Calculated properties

oxygen vacancy with incorporated nitrogen near the interface between amorphous HfO2 and the amorphous In3GaZn2O8 beneath it, 0.0 Å into the amorphous HfO2 from interface 2 by TASK (remark: one site in one model; the glass itself may hold the carrier; includes a wider rearrangement of the stack; the same calculation in HSE06 missed its lab check) → ε(+4/+2) − E_VBM, a-In3GaZn2O8 0.30 eV